ordered Hf0.5Zr0.5O2 in #2, Co in an interstitial position (Co_i), ordered compound, μi set to the pure elements by rev-vdW-DF2 with HSE06 band edges (remark: a lower state may be missing; not checked against measurements) -> formation energy with Fermi level in mid gap 2.21 eV, most stable charge with Fermi level in mid gap 2 e
ordered Sc0.125Al0.875N in #8, Se atom occupying a N lattice site (Se_N), atomically ordered alloy, substitution at the 2a Wyckoff site, 4 neighbouring Al atoms, average site–Al distance 1.94 Å, atoms exchanged with the pure elements by r2SCAN with HSE06 band edges (remark: not converged with the cell's size; not checked against measurements) -> formation energy with Fermi level in mid gap 2.32 eV, most stable charge with Fermi level in mid gap 1 e
ordered AlSb0.75As0.25 in #215, Cu in an interstitial position (Cu_i), ordered compound, μi set to the pure elements by rev-vdW-DF2 with HSE06 band edges (remark: a lower state may be missing; not checked against measurements) -> formation energy with Fermi level in mid gap 1.14 eV, most stable charge with Fermi level in mid gap 1 e
rhombohedral yttrium oxyfluoride in #166, Cd atom occupying an Y lattice site (Cd_Y), atoms exchanged with reservoirs of the pure elements by HSE06 (remark: a hybrid suits this metal reservoir poorly; not checked against measurements) -> formation energy with Fermi level in mid gap 7.03 eV, most stable charge with Fermi level in mid gap -1 e, formation energy with Fermi level at valence band top (charge +1) 7.57 eV, formation energy with Fermi level at valence band top (charge -1) 10.35 eV, formation energy with Fermi level at valence band top (charge -3) 22.69 eV, formation energy with Fermi level at valence band top (charge -4) 29.31 eV
zinc orthostannate in #91, Ti in an interstitial position (Ti_i), atoms exchanged with reservoirs of the pure elements by r2SCAN with HSE06 band edges (remark: a lower state may be missing; an unsure finite-size correction; the guest may have taken a host atom's site; not checked against measurements) -> formation energy with Fermi level in mid gap -5.25 eV, most stable charge with Fermi level in mid gap 4 e
ordered Ga0.25Al0.75P in #215, Co in an interstitial position (Co_i), ordered compound, μi set to the pure elements by r2SCAN with HSE06 band edges (remark: a lower state may be missing; not checked against measurements) -> formation energy with Fermi level in mid gap 1.48 eV, most stable charge with Fermi level in mid gap 1 e
ferroelectric LN, Er atom occupying a Nb lattice site (Er_Nb), atoms exchanged with reservoirs of the pure elements by rev-vdW-DF2 with HSE06 band edges (remark: the guest's 4f shell is frozen; not checked against measurements) -> formation energy with Fermi level in mid gap 1.17 eV, most stable charge with Fermi level in mid gap -2 e
ordered Mg0.25Zn0.75Se in #215, O in an interstitial position (O_i), ordered compound, μi set to the pure elements by HSE06 (remark: a lower state may be missing; not checked against measurements) -> formation energy with Fermi level in mid gap -0.16 eV, most stable charge with Fermi level in mid gap 0.00 e, formation energy with Fermi level at valence band top (charge +1) -0.29 eV, formation energy with Fermi level at valence band top (charge 0) -0.16 eV, formation energy with Fermi level at valence band top (charge -2) 3.57 eV